First-principles data

crystal  space group  system  theory  remark  result
InN2Sc  P3m1  ordered, space group P3m1, 38% unlike pairs  PBE0  doubtful: it includes the strain energy of another functional's geometry  energy relative to the P3m1 order with 25% unlike pairs 2.825 meV/atom
CuI2Li  Pmn21  -  PET-OMAD-S (machine-learned potential)  -  bulk modulus 26 GPa
Mo3Ti4N7  C2/m  -  WC  -  formation energy -1.5 eV per atom
GaAlSb2  Cm  -  DFT-LDA  -  mean electron effective mass 0.08 electron masses
CrCs3F12V2  Amm2  -  HSEsol  -  largest spin moment on one atom 2.374 μB
AlGa3N4  P-43m  biaxially strained by -0.8% in the (001) plane  GFN1-xTB (tight binding)  without LO-TO splitting  highest zone-center phonon frequency 481 cm⁻¹
AlGaP2  Ima2  -  GFN1-xTB (tight binding)  -  volume 22 Å³ per atom
K3LiO2  Pn-3m  -  DFT-LDA  -  mean electron effective mass 0.41 electron masses